bare NiAl(110), reaction MoF6 → MoF5* + F*, 0.92 nm² cell, gas at 10 Pa
functional: transition-state theory on optB88-vdW//r²SCAN+rVV10
remark: r2SCAN+rVV10 missed its lab check on sticking probabilities; a higher saddle may lie on the way; a lower path may exist; other bonds change too
log10 of the rate constant of the reverse reaction in s⁻¹ at 250 °C: 7.4
log10 of the reactive sticking coefficient at 250 °C: 0.0

disordered RuO2 layer on Ru(0001), with 3.8 OH per nm² (a model of ruthenium's native oxide), reaction [C4H9S]* + MoCl5 → Cl* + [C4H9S]MoCl4 at a full inhibitor layer of butanethiol (bound by BuSH + OH* → C4H9S* + H2O; 3.8 per nm²), supercell area 1.57 nm², p_gas = 10 Pa
functional: transition-state theory on rev-vdW-DF2//r²SCAN+rVV10
remark: not checked against measurements; an unconfirmed saddle; its electronic state is in doubt; one patch of a glass that a learned potential made; with estimated vibrations
log10 of the rate constant of the reverse reaction in s⁻¹ at 400 °C: 9.8
log10 of the reactive sticking coefficient at 400 °C: -1.1

bare TiN(100), reaction [C6H13S]* + Mo(CO)6 → [C6H13S]Mo(CO)5* + CO at a full inhibitor layer of hexanethiol (bound by HexSH → C6H13S* + ½ H2; 5.6 per nm²), less one molecule per cell,, 1.78 nm² cell, gas at 10 Pa
functional: transition-state theory on optB88-vdW//r²SCAN+rVV10
remark: not checked against measurements; a higher saddle may lie on the way; from a constrained structure, not a true saddle; other bonds change too; with estimated vibrations
log10 of the rate constant of the reverse reaction in s⁻¹ at 250 °C: 9.0

Mo (110), bare, reaction Mo(CO)6 → Mo(CO)5* + CO* at a full inhibitor layer of (dimethylamino)trimethylsilane (bound by SiMe3(NMe2) → SiC5H14N* + ½ H2; 2.0 per nm²), supercell area 1.54 nm², p_gas = 10 Pa
functional: transition-state theory on rev-vdW-DF2//r²SCAN+rVV10
remark: not checked against measurements; from a constrained structure, not a true saddle; the inhibitors move aside, over an unknown barrier; the rate leaves out the wait in a deeper state, so may be far too fast; the top may be a constrained point on the way into the layer; with estimated vibrations
log10 of the rate constant of the reverse reaction in s⁻¹ at 250 °C: -26.8
log10 of the reactive sticking coefficient at 250 °C: -12.2